HSE06 hybrid DFT predicts that a Si vacancy near the interface of SiO2 on 4H-SiC(11-20) (5.3 Å into the 4H-SiC from interface 2, at a site bonded to 4 C) (remark: one site in one model; this method missed its lab check) has a C-13 A_iso for the atom with the most unpaired spin in the -1 charge state of 39.0 MHz.

transition-state theory on ωB97M-V//r2SCAN+rVV10 gives the reaction OH* + Hhfac → hfac* + H2O (Hhfac = hexafluoroacetylacetone (enol)) on methylated amorphous SiO2 with 2.8 Si-CH3/nm² and 1.4 OH/nm² (model of SiOCH) (1.45 nm² supercell, gas pressure 10 Pa) (remark: r2SCAN+rVV10 missed its lab check on sticking probabilities; one patch of a glass that a learned potential made; the slab may have a lower form) an Arrhenius E_a of the reaction from the adsorbed state at 250 °C of 1.06 eV, a log10 k_fwd (k_fwd in s⁻¹, adsorbed reactant) at 250 °C of 2.4, a decadic logarithm of the reverse reaction rate constant, k in s⁻¹, at 250 °C of 6.8 and a log10 of the reaction probability per impingement at T = 250 °C of -8.5.

PBEsol at r2SCAN's lattice gives the (F_i + Sb_Si) complex in Si (elemental silicon) (defect charge 0, point group C3v) a F–Si bond length at the defect (64-site supercell, single k-point) of 1.777 angstrom.

RPBE//rev-vdW-DF2 gives dissociation of adsorbed CH3N(CH3)CH2CHN(CH3)CH3 into CH3N(CH3)CH2CHN(CH2)CH3* and H* on Si-terminated NiSi2(111) a reaction barrier measured from the adsorbed reactant of 1.11 eV.

B2GP-PLYP-D3(BJ)//ωB97X-D3(BJ) gives the gas-phase dissociative ionization e⁻ + SiCpF3 → SiF3⁺ + Cp + 2 e⁻ (remark: not checked against measurements) a thermodynamic energy threshold E_thr at 0 K of 12.59 eV.

HSE06 hybrid DFT gives interstitial O near the interface of amorphous Al2O3 on amorphous InGa3Zn2O8 (0.9 Å into the amorphous InGa3Zn2O8 from interface 2, bonded to 1 Al + 1 Ga + 1 O at charge +2, bonded to 1 Ga + 1 In + 1 Zn at charge -2) (remark: one site in one model; the glass itself may hold the carrier; this method missed its lab check) a +2/0 CTL referenced to the VBM of amorphous InGa3Zn2O8 of 0.80 eV, an energy from the +2/0 transition level up to the amorphous InGa3Zn2O8 CBM of 2.06 eV, a +2/0 CTL referenced to the VBM of amorphous Al2O3 of 0.42 eV and an energy from the +2/0 transition level up to the amorphous Al2O3 CBM of 5.01 eV.

ωB97M-V//ωB97X-D3(BJ) gives gaseous ZrF3Cl (name: chlorotrifluorozirconium) (remark: not checked against measurements) a first adiabatic ionization energy of 11.86 eV, an adiabatic electron affinity (AEA) of 0.87 eV and a VDE of the anion of 2.03 eV.

r2SCAN meta-GGA predicts that hexagonal AlN (aluminium nitride) in P63mc (hexagonal wurtzite, shear plane (10-11), shear direction [-12-10], cell otherwise free to deform) (remark: not checked against measurements) has a critical engineering shear strain at the stress peak of 24.5 %.

r2SCAN meta-GGA predicts that antifluorite diiridium phosphide (remark: not checked against measurements; the lattice has imaginary phonons at 295 K in one or more functionals) has a spin-summed Fermi surface area of 33.3 Å⁻², an average carrier speed at the Fermi level of 11.8 ×10⁵ m/s and a density of states at the Fermi level of 0.251 states/(eV atom).

transition-state theory on HSE06-D3(BJ)//r2SCAN+rVV10 with a ωB97M-V cluster correction predicts that the reaction Ge2H6(g) → GeH3* + GeH3* (dissociative adsorption) at the two atoms of one dimer (bare Si and bare Si) on Si(001)-(2×1) with H on the surrounding sites and one C atom in the nearest non-bonded equivalent top-layer site (2.36 nm² supercell) (remark: r2SCAN+rVV10 missed its lab check on barriers; a lower path may exist) has a log10 k_ads→TS (k in s⁻¹) at 800 °C of 9.3 and a log10 k_ads→TS (k in s⁻¹) at 1000 °C of 9.9.

r2SCAN meta-GGA gives an O atom (bonded to 3 In; 2.83 Å from the defect) at an O vacancy holding one H (charge +1; as H on metal; the missing O was bonded to 3 In and 1 Ga; nearest metals In at 1.9 Å, In at 2.2 Å, In at 2.6 Å, Ga at 2.7 Å and In at 3.8 Å) in amorphous In-Ga-Zn oxide (In:Ga:Zn = 3:2:1) (remark: such values missed their lab check; a learned potential made the glass) a ¹⁷O quadrupolar coupling constant C_Q of 5.86 MHz and a η (EFG) of 0.13.

ωB97M-V//PBE0-D3(BJ) gives the gas-phase reaction TiMe → Ti + Me (remark: a ground state's spin is unsure) a bond dissociation enthalpy (BDE) at 298 K of 209.6 kJ mol⁻¹, a free energy change ΔG for the reaction at 298 K, 1 bar of 176 kJ mol⁻¹, a free energy change ΔG for the reaction at 500 K, 1 bar of 152 kJ mol⁻¹ and a free energy change ΔG for the reaction at 700 K, 1 bar of 129 kJ mol⁻¹.